Simulation summary

We ran PBEsol ΔSCF on r²SCAN+rVV10 geometries on a surface O atom (bonded to 2 Hf, and to Al of the adsorbate; 0.6 Å below the adsorbate-free surface's top heavy atom) beside the adsorbed product of the step O-H* + AlCl3 → O-AlCl2* + HCl on OH-terminated m-HfO₂(001) (7.6 bridging OH nm⁻²) (adsorption density 0.95 nm⁻²) (remark: its lab check passed, but had no case like this; the product may have lower forms) and found that its binding energy Eb of the oxygen 1s level with respect to the vacuum level of the surface without adsorbates (calibrated to one measured line) is 535.38 eV and its ΔEB(O 1s) relative to the substrate line is -0.02 eV.
When a complex of Zr replacing Si and Zr replacing Si in α-quartz SiO₂ (total magnetization (μB): 0 for q = 0, 1 for q = -1, metastable minimum for q = 0) is calculated with HSE06 (remark: the same atoms are lower as another defect; the pair isn't bound at some charges), the mass-weighted structural difference ΔQ = (Σ mi ΔR_i²)^½ between charge states 0 and -1 is 4.82 amu^½ Å and the largest atom displacement on changing charge state, 0/-1 is 0.52 Å.